First-principles data

We ran DFT-r2SCAN on a Rh dopant on a Hf site in m-HfO2 (net spin 1 μB at charge -4 and 0 μB at charge -5) (remark: one charge is never the lowest (negative U); such energies were too low in their lab check) and found that its Franck-Condon photoionization energy for electron release from charge -5 is 1.42 eV.
We ran DD-r2SCAN on an O vacancy next to a Li dopant on a Zn site in ZnGaInO4 (P2/m, no. 10) (with its cations ordered, on the O site with 3 In + 1 Zn neighbours at a mean 2.12 Å, net spin 0 μB at charge +1 and 1 μB at charge 0, in a metastable form at charge +1) (remark: one charge is never the lowest (negative U); such values missed their lab check) and found that its Franck-Condon photoionization energy for electron release from charge 0 is 1.73 eV and its classical (Franck-Condon) emission energy for radiative hole capture at charge 0 is 2.35 eV.
When an In dopant on a Zr site in monoclinic ZrO2 (net spin 2 μB at charge +1 and 1 μB at charge 0) is calculated with DD-r2SCAN (remark: the same atoms are lower as another defect; the host also self-traps holes; such values missed their lab check), the vertical valence-band-to-defect transition energy, initial charge +1 is 2.11 eV.
We ran DFT-r2SCAN on interstitial Cr in diamond cubic Si (Fd-3m) (net spin 5 μB at charge +1 and 4 μB at charge 0) (remark: such energies were too low in their lab check) and found that its Franck-Condon photoionization energy for electron release from charge 0 is 0.08 eV, its classical (Franck-Condon) emission energy for radiative hole capture at charge 0 is 0.70 eV and its vertical valence-band-to-defect transition energy, initial charge +1 is 0.75 eV.
When B on Si's site next to interstitial H in beta-Si3N4 (P63/m) (net spin 0 μB at charge 0 and 1 μB at charge -1, in a metastable form at charge 0) is calculated with DD-r2SCAN (remark: a lower electronic state was found; one charge is never the lowest (negative U); such values missed their lab check), the Franck-Condon photoionization energy for electron release from charge -1 is 6.64 eV and the classical (Franck-Condon) emission energy for radiative hole capture at charge -1 is 0.31 eV.
When an Os dopant on a Si site in alpha-quartz SiO2 (P3221, no. 154) (net spin 2 μB at charge -2 and 3 μB at charge -3) is calculated with HISS (remark: a lower electronic state was found; an unsure charge correction; such values missed their lab check), the Franck-Condon photoionization energy for electron release from charge -3 is 2.63 eV and the classical (Franck-Condon) emission energy for radiative hole capture at charge -3 is 6.35 eV.
We ran DFT-HSE06 on the O self-interstitial in cubic In2O3 (net spin 1 μB at charge +1 and 0 μB at charge 0) (remark: the host also self-traps holes; such energies were too low in their lab check) and found that its vertical valence-band-to-defect transition energy, initial charge +1 is 2.56 eV.
When a C interstitial in beta-Ga2O3 (C2/m, no. 12) (net spin 0 μB at charge +2 and 1 μB at charge +1) is calculated with DD-r2SCAN (remark: one charge is never the lowest (negative U); such values missed their lab check), the Franck-Condon photoionization energy for electron release from charge +1 is 2.69 eV.
When a Sb dopant on an Al site in alpha-Al2O3 (net spin 1 μB at charge -3 and 0 μB at charge -4, in a metastable form at charge -4) is calculated with DFT-r2SCAN (remark: one charge is never the lowest (negative U); an unsure charge correction; one charge would lose its carrier to a band; such energies were too low in their lab check), the Franck-Condon photoionization energy for electron release from charge -4 is 1.53 eV and the classical (Franck-Condon) emission energy for radiative hole capture at charge -4 is 5.62 eV.